Relaxed structures from a DFT study of these cases:
- N on O's site with added H near the interface of amorphous SiO2 on amorphous InGaZnO4
- N on O's site near the interface of amorphous SiO2 on amorphous InGaZnO4

They can include metastable forms and reference structures, such as a clean host or a free molecule. Learned potentials proposed many of the starting structures, and made any amorphous part.

A periodic cell (Ga20HIn20NO149Si35Zn20, charge +6), relaxed in r2SCAN:
246
Lattice="11 0 0 0 11 0 0 0 26.3236" pbc="T T T"
O 6.925 4.506 0.007
Si 9.407 10.029 0.064
O 7.743 10.028 0.216
Zn 8.804 2.001 0.304
O 6.775 1.854 0.358
Zn 0.607 5.744 0.412
O 4.598 10.288 0.399
O 9.983 0.492 0.515
O 1.95 2.405 0.649
O 4.696 3.674 0.618
O 1.696 7.399 0.565
Ga 6.279 0.116 0.692
O 1.866 10.288 0.698
In 5.521 5.787 0.976
O 9.713 5.792 1.142
O 6.855 7.399 1.113
O 10.102 8.947 1.064
In 0.833 0.885 1.559
Zn 3.026 3.712 1.776
Ga 0.976 8.713 1.8
In 8.819 7.478 1.898
O 9.31 2.899 1.96
O 1.205 4.747 2.099
O 6.144 0.002 2.506
Zn 4.481 9.661 2.465
O 4.309 5.556 2.627
Ga 10.736 3.751 2.665
O 2.616 8.659 2.812
Zn 7.977 2.324 3.139
O 10.936 7.538 3.056
O 0.568 10.394 3.07
O 3.505 0.171 3.298
O 0.665 2.197 3.36
O 3.574 3.031 3.532
O 6.274 2.97 3.468
Zn 3.653 7.171 3.571
O 8.2 8.563 3.63
Zn 0.9 5.987 3.676
Ga 5.339 4.528 3.787
O 6.909 5.668 3.84
Zn 7.358 10.275 3.827
In 5.055 1.353 3.944
O 5.125 8.432 3.99
Ga 2.199 10.127 4.036
O 8.537 0.833 4.252
O 10.291 4.593 4.289
In 10.616 0.683 4.627
Ga 2.237 2.37 4.571
Zn 6.739 7.475 4.621
O 2.391 6.334 4.843
In 9.968 8.248 4.78
In 8.383 5.026 5.099
O 1.777 0.728 5.319
O 6.143 10.987 5.326
O 4.79 4.912 5.53
O 2.649 9.17 5.589
Zn 4.911 9.349 5.734
O 10.774 9.884 5.703
O 4.556 2.149 5.928
O 1.773 3.646 5.869
O 8.592 7.021 5.875
Zn 10.853 3.643 6.063
Ga 3.012 5.008 6.101
O 0.178 7.113 6.147
O 7.335 3.292 6.186
O 9.993 1.867 6.299
In 7.739 1.115 6.376
Ga 1.915 7.647 6.358
Ga 5.456 3.63 6.73
O 6.048 7.884 6.652
O 9.488 4.766 7.016
In 2.012 10.575 7.147
O 8.239 10.146 7.192
Ga 4.591 0.945 7.296
O 3.054 6.457 7.319
Ga 9.936 6.583 7.407
Zn 10.064 10.157 7.446
O 4.267 10.142 7.456
Ga 7.385 8.582 7.7
Zn 5.059 6.636 7.756
Ga 8.049 3.947 7.913
O 3.841 3.994 7.871
O 6.33 4.814 8.024
O 6.172 1.451 8.069
O 1.62 8.664 8.123
O 2.947 1.215 8.183
Zn 10.46 1.786 8.24
O 0.373 0.089 8.399
Ga 2.508 2.938 8.587
O 8.642 7.42 8.567
O 8.618 2.332 8.65
O 0.675 3.269 8.69
O 0.271 6.166 8.763
In 2.217 6.92 9.3
O 6.685 9.206 9.327
O 4.311 7.599 9.404
In 4.539 9.593 9.511
Zn 5.046 4.413 9.632
Ga 10.852 4.633 9.633
O 8.925 4.738 9.711
Zn 0.817 9.55 9.808
Ga 6.178 1.357 9.926
Ga 8.122 6.435 10.122
O 3.129 2.899 10.354
O 4.88 0.312 10.524
O 6.181 3.107 10.522
O 3.531 5.56 10.507
O 6.379 6.128 10.531
In 8.207 9.836 10.514
O 10.194 10.278 10.648
In 8.223 2.925 10.678
O 2.573 10.016 10.664
O 1.255 7.834 11.019
O 7.63 0.824 11.065
In 2.998 1.004 11.098
Ga 4.805 6.816 11.163
O 0.63 4.793 11.329
Zn 2.525 4.265 11.504
O 9.137 6.971 11.512
O 9.903 2.433 11.578
Ga 10.504 0.699 11.777
O 1.183 1.3 12.113
O 4.571 8.49 12.1
In 0.099 6.683 12.32
O 7.603 9.273 12.386
In 2.457 8.862 12.485
O 6.858 4.804 12.625
Zn 10.886 3.612 12.742
O 4.674 5.987 13.006
O 3.543 0.989 13.141
Zn 7.781 0.419 13.164
N 5.944 4.555 13.204
Zn 8.48 7.704 13.177
Ga 5.979 8.972 13.188
O 9.769 10.901 13.338
O 2.219 6.91 13.427
O 2.707 4.307 13.518
O 10.307 8.206 13.628
O 5.989 10.767 13.649
O 10.251 5.246 13.663
Si 3.321 5.848 13.94
O 1.184 9.992 13.862
H 3.172 3.584 13.975
Si 4.69 0.582 14.218
In 1.632 1.081 14.187
O 6.747 7.58 14.218
Si 10.581 9.695 14.152
O 10.936 2.441 14.262
O 8.143 1.998 14.396
O 5.171 1.944 14.87
O 3.897 10.295 14.945
Si 9.579 2.376 15.134
O 6.492 5.074 15.221
Si 9.848 5.323 15.238
O 8.71 6.469 15.414
O 3.662 5.787 15.501
Si 7.08 6.568 15.484
In 6.669 3.073 15.581
O 9.166 3.879 15.672
O 10.123 9.859 15.696
O 2.413 1.767 15.9
O 0.157 5.592 16.109
O 9.893 1.398 16.354
Si 4.044 9.95 16.546
Si 9.572 10.882 16.831
O 6.621 7.203 16.874
O 4.286 8.408 16.862
O 5.422 10.712 16.875
O 4.698 3.865 16.981
Si 3.728 5.207 17.028
O 7.959 10.824 16.958
O 2.768 10.549 17.307
Si 2.516 1.167 17.391
O 6.421 2.004 17.521
O 2.24 4.842 17.523
Si 0.706 5.414 17.625
Si 6.633 0.328 17.698
Si 5.328 7.563 17.796
O 4.497 6.195 18.047
Si 5.021 2.754 18.133
O 3.808 1.74 18.214
O 10.284 10.654 18.239
O 1.22 1.469 18.258
O 0.72 6.885 18.288
O 10.717 4.406 18.41
Si 0.037 0.802 19.123
O 5.894 8.349 19.093
O 6.516 10.944 19.244
O 9.998 2.01 19.414
O 5.467 3.411 19.501
O 2.673 7.957 19.727
Si 10.407 3.542 19.754
Si 1.161 7.357 19.767
Si 5.859 9.687 20.059
O 0.632 0.122 20.436
O 0.196 8.5 20.38
O 4.293 9.916 20.365
O 3.213 4.359 20.473
O 0.769 3.485 20.625
O 9.17 4.179 20.6
O 1.152 6.056 20.725
Si 4.765 4.083 20.794
Si 3.341 8.758 20.975
Si 1.767 4.628 21.143
O 5.494 5.504 21.073
Si 0.676 9.764 21.293
O 6.592 9.59 21.485
O 2.175 9.464 21.828
O 4.142 7.696 21.903
O 4.913 3.086 22.046
Si 8.82 3.996 22.167
Si 5.091 6.467 22.309
O 7.521 3.081 22.435
O 10.761 9.974 22.579
O 1.92 4.633 22.75
O 6.029 0.877 22.783
O 8.925 8.111 22.809
Si 6.106 2.47 22.946
O 10.165 3.421 22.868
O 8.568 5.439 22.897
O 6.451 7.065 22.924
Si 6.688 10.409 22.905
O 8.275 10.659 23.148
Si 8.008 6.891 23.293
Si 9.436 9.565 23.339
O 4.377 5.509 23.427
Si 2.936 4.966 23.942
O 6.027 9.64 24.163
Si 10.59 3.377 24.419
O 5.816 2.889 24.497
O 0.729 2.248 24.665
O 2.995 3.589 24.823
O 2.391 6.219 24.835
O 7.982 6.931 24.936
O 9.791 9.535 24.919
O 10.928 4.829 25.116
O 2.941 8.991 25.099
O 2.975 0.819 25.156
O 9.142 3.092 25.16
Si 2.207 2.265 25.345
In 6.397 8.297 25.598
In 8.811 5.156 25.726
Si 2.883 7.484 25.729
Si 3.1 10.384 25.938
Si 5.973 3.186 26.064
O 4.459 7.213 26.156

A periodic cell (Ga20HIn20NO149Si35Zn20, charge +5, net moment 1 μB), relaxed in r2SCAN:
246
Lattice="11 0 0 0 11 0 0 0 26.3236" pbc="T T T"
Si 9.404 10.031 0.083
O 7.739 10.045 0.231
Zn 8.826 2.013 0.317
O 6.79 1.868 0.365
Zn 0.586 5.743 0.445
O 4.634 10.268 0.361
O 9.996 0.493 0.518
O 1.685 7.399 0.549
O 4.698 3.666 0.611
Ga 6.281 0.137 0.707
O 1.972 2.416 0.657
O 1.897 10.288 0.699
In 5.518 5.787 0.961
O 9.685 5.822 1.098
O 6.829 7.417 1.132
O 10.097 8.954 1.086
In 0.863 0.876 1.56
Zn 3.037 3.725 1.804
Ga 0.982 8.696 1.823
In 8.803 7.478 1.909
O 9.311 2.927 1.965
O 1.192 4.749 2.128
O 6.138 0.001 2.509
Zn 4.514 9.632 2.507
O 4.317 5.535 2.623
Ga 10.745 3.733 2.709
O 2.632 8.637 2.82
Zn 7.975 2.327 3.126
O 10.939 7.518 3.059
O 0.592 10.382 3.063
O 3.518 0.149 3.29
O 0.668 2.176 3.363
O 3.57 3.008 3.55
O 6.277 2.96 3.496
Zn 3.668 7.151 3.603
O 8.211 8.565 3.634
Zn 0.882 5.974 3.744
Ga 5.38 4.545 3.789
Zn 7.361 10.265 3.821
O 6.944 5.659 3.854
In 5.043 1.347 3.973
O 5.152 8.392 4.02
Ga 2.213 10.116 4.046
O 8.557 0.831 4.218
O 10.303 4.558 4.338
In 10.631 0.676 4.641
Ga 2.223 2.383 4.588
Zn 6.787 7.464 4.687
In 9.974 8.25 4.786
O 2.401 6.328 4.869
In 8.391 4.981 5.147
O 1.798 0.732 5.326
O 6.149 10.964 5.288
O 4.796 4.925 5.517
O 2.696 9.172 5.596
O 10.841 9.871 5.677
O 8.619 6.98 5.843
Zn 4.94 9.335 5.769
O 1.762 3.656 5.88
O 4.617 2.139 5.978
Ga 3.023 5.018 6.141
O 0.196 7.126 6.144
Zn 10.849 3.619 6.177
In 7.764 1.094 6.324
O 9.966 1.832 6.333
O 7.34 3.312 6.256
Ga 1.933 7.666 6.391
Ga 5.466 3.669 6.727
O 6.105 7.921 6.705
O 8.316 10.091 7.049
O 9.471 4.756 7.085
In 2.086 10.584 7.161
O 3.103 6.493 7.337
Ga 4.665 0.93 7.35
Ga 9.948 6.583 7.407
Zn 10.119 10.166 7.426
O 4.309 10.129 7.506
O 3.799 4.005 7.816
Zn 5.132 6.624 7.783
Ga 7.422 8.651 7.769
O 6.346 1.253 7.982
Ga 8.013 3.963 8.03
O 6.282 4.863 8.064
O 1.669 8.685 8.13
O 3 1.231 8.198
Zn 10.411 1.76 8.318
O 0.419 0.112 8.365
Ga 2.472 2.942 8.539
O 0.649 3.283 8.649
O 8.643 7.411 8.552
O 0.32 6.184 8.714
O 8.65 2.391 8.796
In 2.276 6.946 9.32
O 4.452 7.603 9.428
O 6.865 9.317 9.431
Ga 10.85 4.673 9.614
In 4.66 9.603 9.595
Zn 4.916 4.246 9.672
Ga 6.506 1.217 9.823
O 8.932 4.823 9.781
Zn 0.944 9.639 9.836
O 6.312 3.032 10.214
Ga 8.16 6.507 10.179
O 3.171 2.997 10.288
O 5.007 0.419 10.418
O 3.596 5.585 10.528
In 8.471 9.647 10.713
O 2.71 10.091 10.689
O 10.361 10.413 10.674
In 8.239 3.039 10.862
O 6.539 6.123 10.881
O 1.357 7.936 10.992
O 7.826 0.803 11.105
In 3.135 1.091 11.068
O 0.636 4.966 11.249
Ga 4.887 6.792 11.187
O 9.19 7.401 11.4
Zn 2.529 4.303 11.533
O 10.008 2.636 11.623
Ga 10.576 0.882 11.777
O 1.286 1.482 12.046
O 4.632 8.463 12.108
In 0.149 6.826 12.284
N 5.157 3.579 12.511
In 2.532 8.952 12.536
O 7.689 9.348 12.57
Zn 0.131 3.796 12.817
O 6.243 3.49 12.883
O 3.6 0.958 13.119
O 4.468 5.883 13.147
Zn 7.827 0.422 13.168
Ga 6.004 9.009 13.211
O 9.845 0.023 13.306
Zn 8.542 7.734 13.312
O 2.251 4.387 13.43
O 2.116 7.044 13.466
O 10.193 5.4 13.594
O 10.372 8.329 13.63
O 5.995 10.805 13.624
H 5.227 5.711 13.753
O 1.253 10.154 13.815
Si 2.973 5.744 13.961
In 1.712 1.316 14.125
Si 10.666 9.833 14.12
Si 4.689 0.542 14.243
O 6.673 7.601 14.226
O 10.921 2.519 14.261
O 8.134 1.994 14.399
O 3.914 10.22 14.918
O 5.114 1.832 15.037
O 6.407 5.114 15.022
Si 9.559 2.436 15.115
Si 9.807 5.39 15.174
In 6.59 3.123 15.423
Si 7.012 6.548 15.444
O 8.655 6.532 15.357
O 3.423 5.724 15.51
O 9.109 3.955 15.583
O 10.198 9.99 15.663
O 2.341 1.754 15.956
O 0.103 5.612 16.085
O 9.866 1.511 16.384
Si 4.035 9.9 16.527
O 4.258 8.353 16.83
Si 9.575 10.969 16.796
O 6.565 7.09 16.877
O 5.423 10.633 16.872
O 7.962 10.845 16.864
O 4.643 3.855 16.955
Si 3.614 5.152 17.019
O 2.768 10.509 17.294
Si 2.503 1.124 17.413
O 6.412 1.991 17.466
Si 6.637 0.324 17.63
O 2.143 4.78 17.579
Si 0.634 5.414 17.61
Si 5.27 7.496 17.777
O 4.392 6.157 18.027
Si 5.017 2.724 18.074
O 3.817 1.696 18.203
O 10.235 10.698 18.226
O 1.246 1.413 18.348
O 0.684 6.891 18.265
O 10.607 4.449 18.401
Si 10.989 0.81 19.146
O 5.858 8.296 19.064
O 6.573 10.898 19.177
O 9.965 2.039 19.407
O 5.463 3.373 19.455
Si 10.355 3.571 19.746
Si 1.17 7.367 19.727
O 2.666 8.002 19.652
Si 5.883 9.664 19.993
O 4.322 9.932 20.311
O 0.199 8.488 20.374
O 0.485 0.125 20.498
O 3.201 4.273 20.457
O 0.729 3.521 20.596
O 9.142 4.202 20.635
Si 4.763 4.033 20.749
O 1.22 6.072 20.69
Si 3.352 8.782 20.904
O 5.456 5.475 21.006
Si 1.769 4.621 21.112
Si 0.665 9.747 21.299
O 6.612 9.573 21.425
O 4.132 7.691 21.824
O 2.199 9.507 21.759
O 4.943 3.061 22.021
Si 8.826 3.984 22.202
Si 5.073 6.455 22.232
O 7.54 3.052 22.464
O 10.824 9.867 22.648
O 1.91 4.631 22.724
O 6.057 0.847 22.766
O 6.455 7.036 22.805
O 8.934 8.065 22.821
Si 6.116 2.439 22.939
O 10.184 3.413 22.878
Si 6.72 10.375 22.851
O 8.565 5.404 22.986
O 8.312 10.623 23.085
Si 7.971 6.877 23.29
Si 9.45 9.519 23.349
O 4.367 5.517 23.374
Si 2.93 4.978 23.911
O 6.069 9.586 24.1
Si 10.606 3.378 24.432
O 5.804 2.85 24.491
O 0.745 2.249 24.681
O 2.996 3.607 24.809
O 2.392 6.238 24.797
O 7.886 6.935 24.928
O 9.755 9.514 24.938
O 10.941 4.831 25.123
O 2.944 8.998 25.088
O 2.998 0.832 25.164
O 9.154 3.094 25.165
Si 2.228 2.28 25.354
In 6.363 8.337 25.63
In 8.802 5.173 25.68
Si 2.872 7.487 25.715
Si 3.12 10.386 25.933
Si 5.974 3.183 26.051
O 4.444 7.211 26.151
O 6.917 4.513 26.295

A periodic cell (Ga20HIn20NO149Si35Zn20, charge +5, net moment 1 μB), relaxed in r2SCAN:
246
Lattice="11 0 0 0 11 0 0 0 26.3236" pbc="T T T"
Si 9.44 10.042 0.051
O 7.77 10.048 0.186
O 6.801 1.867 0.342
Zn 8.838 2.018 0.319
O 4.65 10.274 0.369
O 10.015 0.502 0.518
Zn 0.603 5.746 0.457
O 4.714 3.67 0.613
O 1.708 7.397 0.552
Ga 6.308 0.132 0.701
O 1.986 2.418 0.662
O 1.913 10.291 0.702
In 5.539 5.793 0.98
O 10.124 8.951 1.046
O 9.703 5.825 1.108
O 6.854 7.421 1.121
In 0.878 0.878 1.569
Zn 3.052 3.73 1.811
Ga 1.004 8.701 1.822
In 8.829 7.495 1.9
O 9.317 2.928 1.968
O 1.203 4.747 2.132
Zn 4.534 9.632 2.514
O 6.166 10.995 2.504
O 4.322 5.531 2.624
Ga 10.755 3.731 2.711
O 2.651 8.639 2.823
O 10.951 7.526 3.049
Zn 7.991 2.318 3.138
O 0.607 10.38 3.066
O 3.536 0.146 3.296
O 0.678 2.174 3.366
O 6.287 2.949 3.491
O 3.587 3.001 3.553
Zn 3.68 7.149 3.612
O 8.222 8.563 3.625
Zn 0.885 5.975 3.75
Ga 5.379 4.528 3.79
O 6.943 5.649 3.843
Zn 7.375 10.261 3.831
In 5.061 1.337 3.986
O 5.166 8.391 4.03
Ga 2.228 10.117 4.052
O 8.57 0.827 4.231
O 10.306 4.56 4.332
Ga 2.236 2.382 4.593
In 10.643 0.676 4.652
Zn 6.793 7.454 4.689
In 9.979 8.248 4.78
O 2.41 6.328 4.866
In 8.39 4.973 5.136
O 1.809 0.731 5.334
O 6.166 10.95 5.299
O 4.807 4.91 5.514
O 2.71 9.176 5.603
O 10.842 9.867 5.678
O 8.613 6.977 5.829
Zn 4.943 9.326 5.791
O 1.763 3.667 5.86
O 4.629 2.116 5.991
Ga 3.036 5.017 6.149
O 0.196 7.115 6.128
Zn 10.858 3.623 6.171
In 7.765 1.088 6.343
O 9.975 1.835 6.34
O 7.348 3.295 6.251
Ga 1.932 7.666 6.382
Ga 5.467 3.657 6.734
O 6.098 7.904 6.723
O 9.474 4.754 7.072
O 8.321 10.093 7.068
In 2.099 10.584 7.178
O 3.109 6.505 7.326
Ga 4.669 0.927 7.384
Ga 9.945 6.581 7.397
Zn 10.131 10.156 7.43
O 4.319 10.126 7.537
O 3.798 4.006 7.795
Zn 5.115 6.643 7.844
Ga 7.42 8.646 7.768
O 6.343 1.276 8.026
Ga 8.03 3.949 8.02
O 6.296 4.825 8.073
O 1.641 8.683 8.115
O 3.003 1.233 8.228
Zn 10.428 1.768 8.317
O 0.421 0.112 8.376
O 8.639 7.403 8.544
Ga 2.496 2.96 8.569
O 0.664 3.287 8.663
O 0.311 6.187 8.699
O 8.664 2.393 8.815
In 2.268 6.942 9.306
O 6.865 9.299 9.434
O 4.411 7.601 9.474
Ga 10.852 4.683 9.61
In 4.675 9.578 9.647
Zn 5.004 4.304 9.704
O 8.93 4.822 9.776
Zn 0.927 9.624 9.832
Ga 6.489 1.22 9.873
Ga 8.108 6.489 10.158
O 3.183 2.975 10.313
O 6.295 3.014 10.334
O 3.551 5.543 10.405
O 5.013 0.389 10.483
In 8.468 9.608 10.707
O 2.681 10.079 10.697
O 10.35 10.395 10.69
O 6.453 6.084 10.757
In 8.245 3.055 10.875
In 3.109 1.073 11.038
O 1.323 7.923 10.981
O 7.844 0.788 11.114
O 0.62 4.96 11.251
Ga 4.809 6.71 11.289
O 9.135 7.386 11.39
Zn 2.556 4.32 11.526
O 9.973 2.636 11.72
Ga 10.541 0.88 11.766
O 1.262 1.459 12.044
O 4.63 8.517 12.105
In 0.134 6.808 12.286
In 2.51 8.918 12.525
N 5.131 3.841 12.635
O 7.674 9.368 12.576
Zn 0.174 3.805 12.849
O 4.393 5.913 12.973
Zn 7.825 0.404 13.13
O 3.567 0.889 13.117
O 6.209 3.714 13.058
Ga 6.008 8.967 13.221
O 9.84 0.039 13.331
Zn 8.52 7.711 13.296
O 2.224 4.396 13.418
O 2.061 7.061 13.492
O 10.16 5.389 13.601
O 10.339 8.329 13.604
O 6.01 10.785 13.74
Si 3.028 5.767 13.864
O 1.226 10.14 13.857
In 1.649 1.27 14.106
Si 10.632 9.818 14.125
Si 4.623 0.412 14.215
O 6.711 7.562 14.21
O 10.929 2.509 14.314
O 8.09 1.967 14.421
O 3.86 10.137 14.932
O 4.986 1.816 15.038
Si 9.537 2.412 15.118
Si 9.793 5.383 15.184
H 4.112 2.134 15.433
In 6.652 3.168 15.434
O 6.405 5.131 15.376
O 3.457 5.719 15.437
O 8.668 6.535 15.408
Si 7.022 6.589 15.506
O 9.089 3.933 15.575
O 10.144 9.954 15.667
O 2.569 1.756 15.876
O 0.1 5.573 16.084
O 9.808 1.476 16.387
Si 3.982 9.868 16.555
O 5.363 10.649 16.841
Si 9.528 10.931 16.799
O 4.581 3.772 16.897
Si 3.65 5.16 16.934
O 6.597 7.329 16.866
O 4.173 8.348 16.941
O 7.916 10.803 16.893
O 2.715 10.53 17.282
Si 2.522 1.149 17.387
O 6.371 1.971 17.437
O 2.187 4.811 17.54
Si 6.587 0.299 17.632
Si 0.663 5.402 17.596
Si 5.284 7.512 17.799
O 4.509 6.096 17.951
Si 5.002 2.731 18.083
O 1.175 1.48 18.158
O 3.803 1.691 18.241
O 10.22 10.686 18.22
O 0.692 6.876 18.259
O 10.667 4.415 18.405
Si 0.021 0.812 19.079
O 5.819 8.282 19.128
O 6.486 10.897 19.178
O 10.002 2.018 19.431
O 5.466 3.422 19.429
Si 1.153 7.349 19.73
O 2.665 7.955 19.692
Si 10.399 3.554 19.757
Si 5.833 9.662 20.031
O 0.185 8.492 20.342
O 0.677 0.108 20.353
O 3.219 4.333 20.449
O 4.273 9.921 20.359
O 0.774 3.493 20.608
O 9.178 4.191 20.627
Si 4.779 4.075 20.742
O 1.166 6.057 20.7
O 5.489 5.503 21.015
Si 3.328 8.748 20.95
Si 1.781 4.629 21.121
Si 0.669 9.763 21.241
O 6.59 9.602 21.447
O 2.154 9.443 21.804
O 4.134 7.682 21.871
O 4.961 3.081 21.994
Si 8.845 3.998 22.196
Si 5.102 6.46 22.261
O 7.553 3.071 22.456
O 10.733 10.01 22.507
O 1.943 4.641 22.727
O 6.033 0.874 22.777
O 6.479 7.06 22.828
O 8.956 8.104 22.814
Si 6.123 2.467 22.935
O 10.199 3.428 22.882
O 8.589 5.434 22.947
Si 6.68 10.397 22.881
O 8.264 10.645 23.139
Si 8.008 6.902 23.285
Si 9.447 9.575 23.322
O 4.405 5.502 23.39
Si 2.958 4.978 23.921
O 6.015 9.599 24.114
Si 10.621 3.389 24.438
O 5.814 2.89 24.481
O 0.759 2.258 24.682
O 3.013 3.607 24.813
O 2.419 6.245 24.793
O 7.937 6.953 24.924
O 9.836 9.576 24.895
O 10.957 4.842 25.127
O 2.962 9.001 25.094
O 3.011 0.834 25.166
O 9.168 3.105 25.168
Si 2.24 2.281 25.36
In 6.377 8.335 25.622
In 8.818 5.181 25.696
Si 2.894 7.49 25.72
Si 3.139 10.389 25.94
Si 5.987 3.193 26.05
O 4.466 7.21 26.154
O 6.932 4.521 26.3

A periodic cell (Ga20HIn20NO149Si35Zn20, charge +5, net moment 1 μB), relaxed in r2SCAN:
246
Lattice="11 0 0 0 11 0 0 0 26.3236" pbc="T T T"
Si 9.416 10.026 0.078
O 7.748 10.038 0.22
Zn 8.827 2.004 0.331
O 6.791 1.859 0.363
O 4.639 10.259 0.372
O 10.002 0.488 0.526
Zn 0.591 5.737 0.459
O 4.702 3.66 0.619
O 1.69 7.392 0.558
Ga 6.289 0.126 0.713
O 1.979 2.409 0.669
O 1.9 10.281 0.707
In 5.525 5.78 0.979
O 9.69 5.815 1.114
O 6.835 7.41 1.14
O 10.104 8.943 1.078
In 0.87 0.871 1.573
Zn 3.039 3.724 1.815
Ga 0.985 8.692 1.83
In 8.81 7.476 1.917
O 9.312 2.922 1.976
O 1.195 4.744 2.139
Zn 4.514 9.625 2.513
O 6.145 10.993 2.515
O 4.314 5.527 2.632
Ga 10.746 3.729 2.718
O 2.63 8.63 2.83
Zn 7.976 2.323 3.138
O 10.937 7.516 3.066
O 0.592 10.377 3.07
O 3.517 0.14 3.295
O 0.67 2.174 3.375
O 6.274 2.951 3.494
O 3.57 3.001 3.558
Zn 3.664 7.143 3.615
O 8.211 8.561 3.638
Ga 5.375 4.532 3.799
Zn 0.881 5.972 3.756
Zn 7.36 10.259 3.835
O 6.94 5.651 3.854
In 5.042 1.338 3.978
O 5.149 8.387 4.023
Ga 2.212 10.11 4.057
O 8.557 0.826 4.229
O 10.303 4.559 4.344
In 10.632 0.674 4.648
Ga 2.228 2.379 4.604
Zn 6.779 7.455 4.686
In 9.972 8.248 4.794
O 2.4 6.322 4.881
In 8.39 4.987 5.151
O 1.8 0.726 5.334
O 6.145 10.957 5.3
O 4.795 4.912 5.523
O 2.697 9.165 5.606
O 10.846 9.868 5.679
Zn 4.929 9.321 5.779
O 1.763 3.651 5.895
O 8.611 6.987 5.852
O 4.611 2.131 5.98
Zn 10.849 3.62 6.18
Ga 3.027 5.016 6.157
O 0.195 7.125 6.152
In 7.76 1.097 6.331
O 9.966 1.832 6.338
O 7.341 3.313 6.254
Ga 1.933 7.659 6.409
Ga 5.465 3.66 6.737
O 6.091 7.899 6.704
O 8.316 10.088 7.04
O 9.474 4.761 7.085
In 2.084 10.575 7.173
Ga 4.66 0.916 7.349
O 3.106 6.49 7.351
Ga 9.958 6.582 7.423
Zn 10.118 10.167 7.423
O 4.31 10.117 7.521
Ga 7.425 8.633 7.738
O 3.797 3.996 7.822
Zn 5.132 6.629 7.84
O 6.333 1.275 7.987
Ga 8.015 3.971 8.026
O 6.284 4.854 8.074
O 1.668 8.679 8.143
O 2.997 1.224 8.2
Zn 10.408 1.763 8.322
O 0.412 0.11 8.37
Ga 2.466 2.934 8.542
O 8.646 7.414 8.555
O 0.644 3.28 8.668
O 0.33 6.181 8.724
O 8.647 2.401 8.796
In 2.295 6.94 9.345
O 6.857 9.316 9.388
O 4.449 7.568 9.487
Ga 10.848 4.678 9.628
In 4.662 9.563 9.614
Zn 4.902 4.248 9.675
Ga 6.47 1.229 9.829
O 8.929 4.83 9.781
Zn 0.935 9.623 9.845
O 6.281 3.032 10.248
Ga 8.15 6.513 10.187
O 3.159 2.975 10.29
O 5.005 0.384 10.437
O 3.578 5.55 10.527
In 8.464 9.687 10.629
O 2.696 10.081 10.703
O 10.361 10.421 10.681
In 8.221 3.055 10.855
O 6.544 6.132 10.909
O 1.342 7.928 11.005
O 7.824 0.817 11.074
In 3.126 1.075 11.064
O 0.615 4.956 11.276
Ga 4.865 6.687 11.348
O 9.216 7.405 11.381
Zn 2.519 4.273 11.546
O 9.965 2.638 11.671
Ga 10.562 0.892 11.78
O 1.27 1.496 12.049
O 4.617 8.46 12.136
In 0.16 6.814 12.318
In 2.523 8.941 12.545
O 7.654 9.395 12.476
N 5.136 3.682 12.559
Zn 0.106 3.81 12.839
O 6.23 3.531 12.917
Zn 7.82 0.432 13.112
O 3.596 0.99 13.116
O 4.54 5.844 13.142
Zn 8.544 7.815 13.211
Ga 5.992 9.061 13.172
O 9.836 0.03 13.313
O 2.261 4.386 13.436
O 2.14 7.034 13.467
O 10.129 5.412 13.624
O 10.36 8.334 13.647
O 5.993 10.84 13.637
O 1.247 10.165 13.821
Si 3.06 5.737 13.905
In 1.701 1.343 14.114
Si 10.662 9.844 14.126
Si 4.677 0.569 14.242
H 5.626 5.463 14.212
O 10.895 2.548 14.295
O 6.775 7.74 14.252
O 8.108 1.97 14.384
O 6.358 5.247 14.918
O 3.901 10.254 14.924
O 5.084 1.86 15.053
Si 9.52 2.422 15.115
Si 9.765 5.367 15.206
In 6.59 3.121 15.385
O 3.465 5.722 15.484
O 8.636 6.5 15.497
Si 7.033 6.689 15.46
O 8.996 3.939 15.574
O 10.194 10.001 15.67
O 2.329 1.796 15.939
O 0.08 5.52 16.099
O 9.816 1.517 16.399
Si 4.018 9.936 16.532
O 4.201 8.385 16.849
Si 9.573 10.965 16.811
O 4.742 3.898 16.924
O 6.496 7.115 16.885
O 5.424 10.639 16.872
O 7.964 10.807 16.917
Si 3.631 5.151 16.984
O 2.765 10.566 17.302
Si 2.5 1.181 17.4
O 6.435 1.989 17.459
O 2.172 4.719 17.535
Si 6.633 0.32 17.646
Si 0.661 5.351 17.608
Si 5.202 7.524 17.798
O 4.352 6.166 18.028
Si 5.055 2.75 18.058
O 3.82 1.766 18.17
O 0.733 6.835 18.249
O 10.272 10.699 18.222
O 1.244 1.47 18.337
O 10.642 4.401 18.425
Si 0.024 0.807 19.146
O 5.813 8.314 19.077
O 6.527 10.915 19.197
O 5.485 3.393 19.446
O 9.979 2.007 19.456
Si 1.184 7.337 19.716
O 2.679 7.979 19.666
Si 10.375 3.541 19.779
Si 5.848 9.676 20.017
O 0.202 8.462 20.342
O 4.291 9.932 20.359
O 0.574 0.093 20.461
O 3.214 4.272 20.457
O 0.748 3.494 20.629
O 9.158 4.187 20.65
Si 4.777 4.032 20.748
O 1.219 6.051 20.692
Si 3.343 8.754 20.935
O 5.47 5.471 21.018
Si 1.785 4.608 21.125
Si 0.664 9.716 21.279
O 6.599 9.574 21.437
O 4.138 7.671 21.846
O 2.173 9.436 21.798
O 4.956 3.051 22.012
Si 8.833 3.972 22.217
Si 5.086 6.44 22.252
O 7.548 3.038 22.473
O 10.781 9.887 22.593
O 1.931 4.628 22.734
O 6.044 0.841 22.785
O 6.465 7.03 22.823
O 8.938 8.059 22.831
Si 6.119 2.434 22.947
O 10.191 3.404 22.895
Si 6.7 10.367 22.87
O 8.569 5.395 22.994
O 8.289 10.613 23.113
Si 7.981 6.868 23.305
Si 9.442 9.52 23.348
O 4.387 5.497 23.394
Si 2.944 4.968 23.927
O 6.043 9.572 24.11
Si 10.612 3.37 24.449
O 5.805 2.857 24.494
O 0.75 2.24 24.695
O 3.003 3.596 24.82
O 2.404 6.23 24.806
O 7.9 6.93 24.942
O 9.785 9.527 24.93
O 10.947 4.824 25.137
O 2.95 8.989 25.098
O 3.005 0.824 25.174
O 9.16 3.087 25.18
Si 2.234 2.27 25.367
In 6.364 8.327 25.64
In 8.807 5.164 25.7
Si 2.879 7.48 25.726
Si 3.126 10.378 25.944
Si 5.976 3.179 26.058
O 4.45 7.203 26.165
O 6.92 4.506 26.306
